DFT results

| Crystal | Space group | System | Theory | Result |
|---|---|---|---|---|
| Ta8CoSi3 | P4/mcc, #124 | partner: Cu(111), face: (1 0 0) | a learned potential, on a structure that it relaxed and DFT didn't | adhesion work with the copper (111) surface predicted by a machine-learned interatomic potential on its own optimized geometry, without DFT optimization 4.43 J m-2; wetting ratio Wad/2γ with Cu(111) (ML potential at its own optimized geometry, not DFT-optimized) 1.24 |
| PrRh4Ga | P6/mmm | partner: Cu(111) | a learned potential, on a structure that it relaxed and DFT didn't | adhesion work with the copper (111) surface predicted by a machine-learned interatomic potential on its own optimized geometry, without DFT optimization 3.59 J m-2 |
| Hf9HgSn2 | P4/mmm | partner: Cu(111), face: (0 0 1) | a learned potential, on a structure that it relaxed and DFT didn't | adhesion work with the copper (111) surface predicted by a machine-learned interatomic potential on its own optimized geometry, without DFT optimization 3.68 J m-2; wetting ratio Wad/2γ with Cu(111) (ML potential at its own optimized geometry, not DFT-optimized) 1.03 |